First-principles data

- amorphous Ge33S31Te29Se7: r2SCAN+rVV10 (remark: a learned potential made the glass) optical relative permittivity ε_opt 8.70, static dielectric constant 14.9
- amorphous Zr0.83W0.17O2.17: r2SCAN+rVV10 (remark: a learned potential made the glass) optical relative permittivity ε_opt 4.56, static dielectric constant 22.9
- amorphous Bi0.61Zr0.31Ba0.08O1.61: r2SCAN+rVV10 (remark: a learned potential made the glass; the cells have voids) optical relative permittivity ε_opt 4.74, static dielectric constant 24.7
- amorphous As0.49Te0.51: r2SCAN+rVV10 (remark: a learned potential made the glass) optical relative permittivity ε_opt 18.9, static dielectric constant 32.7
- amorphous Zr0.55Ti0.45O2: r2SCAN+rVV10 (remark: a learned potential made the glass) optical relative permittivity ε_opt 5.14, static dielectric constant 26.6
- amorphous Zn0.53Ga0.39Sn0.08O1.27: r2SCAN+rVV10 (remark: a learned potential made the glass) optical relative permittivity ε_opt 3.92, static dielectric constant 12.5
- amorphous Hf0.62Ti0.38O2: r2SCAN+rVV10 (remark: a learned potential made the glass) optical relative permittivity ε_opt 4.72, static dielectric constant 22.1
- amorphous Zr0.39Hf0.35Ti0.17La0.09O1.96: r2SCAN+rVV10 (remark: a learned potential made the glass) optical relative permittivity ε_opt 4.63, static dielectric constant 23.6